Simulation summary

When interstitial Ag in BN (F-43m) is calculated with DD-RSH-CAM (remark: the guest may have taken a host atom's site), the distance from the Ag atom to its nearest neighbour, N (charge +1) is 1.93 Å, the distance from the Ag atom to its nearest neighbour, N (charge -1) is 1.92 Å and the distance from the Ag atom to its nearest neighbour, N (charge -3) is 1.91 Å.